Simulation summary

According to r2SCAN+rVV10, NdOs2Ir2B4 (space group P-4) (remark: 4f levels left out) has a calculated band gap of 0.0 eV.
At the r²SCAN level, LaMgGeH (space group P-6m2) shows a density of 5.20 g/cm³, an energy above competing phases of 12 meV/atom and a cohesive energy of 3.72 eV/atom.
According to r2SCAN+rVV10, BiI3 (space group Cmcm) has a density of 6.13 g/cm³ and a cohesive energy of 2.17 eV/atom. As measured, BiI3 (R-3) has a cohesive energy of 1.62 eV per atom (heats of formation). As measured, BiI3 (hexagonal, R-3) has a density of 5.778 g/cm³ (288 K).
At the r²SCAN level, CaYGa2Si2 (space group P-6m2) shows a width of the hyperbolic range of photon energy of 0.00 eV, a chroma C* of 3, a lightness L* of 75, a redness a* of -1, a yellowness b* of 2 and a least plasma energy over polarisations of 3.58 eV.
At the r2SCAN, from the Fermi surface level, NaNiAs (space group P4/nmm) shows a mean plasma frequency of 4.48 eV.
According to HSE06+D3, ThNBr (space group P4/nmm) has a net moment of 0.0 μB/atom.
At the r²SCAN level, CsLuO2 (space group P63/mmc) shows a calculated band gap of 3.0 eV.
At the PET-OMAD level, Na2ZnSiS4 (space group I-42m) shows a rise of pressure for each kelvin at fixed volume and 300 K by a learned potential of 3.10 MPa/K.
According to r2SCAN+rVV10, NO3Br (space group P21) has an energy of formation of -0.1 eV/atom.
According to r²SCAN, NbTcTe (space group F-43m) has a calculated least direct gap of 1.03 eV.
At the r2SCAN+rVV10 with independent particles and HSE06's gap, at long wavelengths level, NaCuS (space group P63/mmc) shows a long-wave birefringence by independent particles of 0.430 and a long-wave refractive index by independent particles of 2.39.
According to HSE06, SrCa(O2)2 (space group P2/c) has a net moment of 0.0 μB/atom.